SrPbTi2O6 (P4/mmm, No. 123), biaxially strained by +1.5% in the (001) plane by revTPSS (remark: doubtful) -> directionally averaged hole effective mass (harmonic mean) 1.607 m_0
MgCoO2 (Pmn21, No. 31) by AM05 -> largest single-site spin moment (m_max) 2.492 Bohr magnetons
CdZnO2 (Pmc21), +2.25% biaxial strain in the (010) plane, other dimensions held by PBEsol -> wavenumber of the lowest-lying optical phonon at the Brillouin zone centre (negative if imaginary) 63.31 cm-1
CdZn3S4 (P3m1, No. 156) by PBE -> volume per atom 21.6 Å^3/atom
matlockite-type BaFCl (P4/nmm), at 3 GPa by HSE06@PBE -> theoretical energy band gap 6.78 eV
SnHgSeTe, 2D sheet by PBEsol (remark: doubtful) -> electron affinity χ 3.86 eV
corundum-type Ga2O3, (0001) biaxial strain, ε∥ = +2.4%, ε⊥ = 0 by GFN1-xTB (tight binding) -> strain energy per atom 12.47 meV/atom, half-trace of the in-plane stress tensor (compression negative) 7.614 GPa
alpha-PbO by rev-vdW-DF2 -> directionally averaged hole effective mass (harmonic mean) 3.061 m_0